{"compound": "a-InGaZnO4 (6.9 OH/nm²)", "system": "O atom (bonded to C and Si; accepting an H bond from O; one of 3 alike) of intact adsorbed Si(OEt)4, adsorption density 0.86 nm⁻²", "method": "PBEsol ΔSCF on r2SCAN+rVV10 geometries", "remark": "not checked against measurements; one small patch, and a learned potential made the glass; the surface is metastable, as it has a lower form; partly dissociated, with a bond stretched by over 18%; a bond of the surface opens", "core-level O 1s binding-energy shift (relative to O bonded to C and Si in gaseous Si(OEt)4) [eV]": -1.45}
{"compound": "dried amorphous SiO2 substrate with exposed, strained silicon sites and 1.4 × 10¹⁴ free OH groups per cm²", "system": "Hf atom (in Cl3Hf; bonded to 3 Cl, and to O of the surface) of reacted HfCl4 (split into Cl3Hf (on O) and Cl (on Si)), adsorption density 0.69 nm⁻²", "method": "r2SCAN ΔSCF on r2SCAN+rVV10 geometries", "remark": "its lab check passed, but had no case like this; one small patch, and a learned potential made the glass; the surface is metastable, as it has a lower form; its calibration, in a metal, may not carry over; other products may be lower; less sure for a transition metal in a compound", "core-level Hf 4f7/2 binding energy (from the vacuum level of the adsorbate-free surface, calibrated to one measured line) [eV]": 23.38}